Formula	Space group	Case	Theory	Remark	Result
amorphous Ga-Zn oxide (Ga:Zn = 1:2)	-	Zn atom (bonded to 4 O at 1.90 to 2.08 Å), defect-free, quenched sample 6	r2SCAN with semicore states	such values missed their lab check; a learned potential made the glass	zinc-67 quadrupolar coupling C_Q 23.8 MHz
alpha-alumina	-	Ga–Y defect pair (Ga$_{\mathrm{Al}}$–Y$_{\mathrm{Al}}$), lowest formation energy configuration for each q	DD-r2SCAN	not checked against measurements	relaxation volume of the defect with charge 0 15.9 Å³; biaxial strain coefficient of the formation energy, (001) plane, tensile strain positive, charge state q = 0 -552 meV/%; ∂E$_{form}$/∂ε for [100] uniaxial loading with free lateral relaxation, tensile strain positive, charge 0 -195 meV/%
single Co adatom at a close-packed step of fcc Co(100)	-	-	RPBE	the same calculation in r2SCAN+rVV10 missed its lab check on barriers	upper-terrace surface diffusion activation energy, hop mechanism 0.691 eV; step-edge diffusion barrier (hopping along the step's foot) 0.347 eV; downhill hopping barrier across the step, from the upper edge 1.062 eV; Ehrlich–Schwöbel barrier via hopping (saddle-point energy at the step minus that on the terrace) 0.412 eV; energy barrier for an adatom at the upper step edge to descend by exchange with a step-edge atom 0.776 eV; ESB for descent by exchange (descent transition state relative to terrace transition state) 0.126 eV
amorphous SiO2 with 4.1 OH per nm²	-	band of the symmetric Si-Cl stretch of Cl bonded to Si (mixed with the skeletal bend at Si bonded to two Cl, O and Si; Si-Si stretch of Si bonded to three Cl and Si; the lower in wavenumber of 2 such; one mode per cell) at the reacting site after the step O-H* + Si2Cl6 → O-Si(SiCl3)Cl2* + HCl (SiCl3 = trichlorosilyl), 1.5 nm² cell	rev-vdW-DF2	one small patch, and a learned potential made the glass; the product may have lower forms	average bond length for the stretching mode 2.054 Å
amorphous indium gallium zinc oxide with an atomic ratio of In:Ga:Zn = 3:2:1	-	O atom (bonded to 1 In, 1 Ga and 1 Zn; 3.31 Å from the defect) at an O vacancy (charge 0; the missing O was bonded to 3 In; nearest metals In at 1.7 Å, In at 2.0 Å, In at 2.3 Å, Ga at 3.0 Å and Ga at 3.5 Å)	r2SCAN	not checked against measurements; a learned potential made the glass; with the core hole its sign may differ	O 1s XPS binding energy shift (initial-state approximation) referenced to the mean of all O sites in the defect-free film -0.18 eV; initial-state chemical shift of the O 1s XPS binding energy from the same atom's defect-free value 0.02 eV
4H-silicon carbide	-	Ti–vacancy defect pair (Ti$_{\mathrm{Si}}$–V$_{\mathrm{Si}}$), h and k Si sites, moment 2 μB for q = 0 and 3 μB for q = -1, metastable structure for q = 0	DD-r2SCAN	the same atoms are lower as another defect; may be a broken-symmetry spin state; the spin is unsure; the pair isn't bound at some charges	mass-weighted displacement ΔQ between charge states 0 and -1 0.63 amu^½ Å; largest atomic displacement between the 0 and -1 charge states 0.05 Å
single Cl adatom on one-layer MoTe$_{2}$	-	-	transition-state theory on PBEsol with r2SCAN+rVV10's prefactor	the same calculation in r2SCAN+rVV10 missed its lab check on barriers; only a scale, as the barrier is under 3 kT	single-path hopping rate in the most favourable direction at 25 °C 3.2e+11 s⁻¹; single-path hopping rate in the most favourable direction at 100 °C 4.6e+11 s⁻¹; single-path hopping rate in the most favourable direction at 250 °C 7e+11 s⁻¹; single-path hopping rate in the most favourable direction at 400 °C 8.8e+11 s⁻¹
YAl	Cmcm	antisite disorder, long-range order parameter 0.75, where 1 is ordered and 0 random, atoms at rest, averaged over directions	LDA + Kubo-Greenwood on PBEsol geometries	not checked against measurements; even the perfect host changes shape in PBEsol, so it may not keep this structure; the lattice partly rebuilt itself on relaxing; a cell changed shape, which a film might not allow	electrical resistivity in the T → 0 limit 177 μΩ·cm
gaseous SiMeEt	-	name: ethyl(methyl)silicon	G0W0@ωB97X-D3(BJ)//ωB97X-D3(BJ)	not checked against measurements	binding energy of occupied level 7 counted down from the HOMO, degenerate levels counted once 20.4 eV; binding energy of occupied level 8 counted down from the HOMO, degenerate levels counted once 22.5 eV; binding energy of occupied level 9 counted down from the HOMO, degenerate levels counted once 24.2 eV
Cl-terminated Ge(001)-(2×1) except at the reaction site	-	reaction Ge2H6(g) → Ge2H5* + H* (dissociative adsorption) at the two atoms of one dimer (bare Ge and bare Ge), surface cell area 2.56 nm²	RPBE//r2SCAN+rVV10	not checked against measurements	pre-reaction adsorption energy, negative when bound -0.12 eV; overall reaction energy, from the separated reactants to the product -0.89 eV
cleavage of the Si–O bond by aqueous OH⁻ in the SiF$_{3}$-OSiH$_{3}$ cluster model of SiO$_{2}$	-	microsolvated by 4 extra waters, 1 mol/L etchant, associative route	r2SCAN-D4/SMD//B3LYP-D4	this method missed its lab check	Gibbs free energy of association of the separated reactants into the reactant complex at 25 °C 28.6 kJ/mol; free energy of intermediate 1 (adduct) at 25 °C with respect to the separated reactants -78.2 kJ/mol; ΔG of TS2 vs. separated reactants (Si–O formation, 25 °C) -44.3 kJ/mol; Gibbs energy ΔG of the 2nd intermediate (addition complex) relative to the infinitely separated reactants at 25 °C -48.9 kJ/mol; Gibbs free energy of the third intermediate (adduct) relative to the separated reactants at 25 °C -22.4 kJ/mol; Gibbs free energy of the fourth intermediate (adduct) relative to the separated reactants at 25 °C -31.8 kJ/mol
elementary step Rh(acac)(CO)$_{2}$* → Rh(CH$_{3}$C(O)CHC(CH$_{2}$)O)(CO)$_{2}$* + H* on Al-precovered Rh(211) (5.6 Al/nm²)	-	1.78 nm² cell, acac: acetylacetonate	harmonic transition-state theory on r2SCAN+rVV10//rev-vdW-DF2	the same calculation in rev-vdW-DF2 missed its lab check on clean surfaces' barriers; the slab's lower magnetic state isn't used; may be too fast, as any rise to the separated fragments isn't counted	log10 of the fraction of gas-phase collisions with the surface that lead to reaction at 300 °C 0.0